Task: estimate the r2SCAN+rVV10 result for RbLi2SbS4 (I-42m).
Answer: barycentre of the filled part of the S 3p band referenced to the valence band edge E<sub>v</sub> -1.36 eV

Q: What does r2SCAN+rVV10 give for Rb2Sn2Te3 (C2/c)?
A: The barycentre of the filled part of the Te 5s band referenced to the valence band edge E<sub>v</sub> is -10.88 eV, the 5p orbital population per Te atom (occupied states) is 4.6 and the barycentre of the filled part of the Te 5p band referenced to the valence band edge E<sub>v</sub> is -2.17 eV.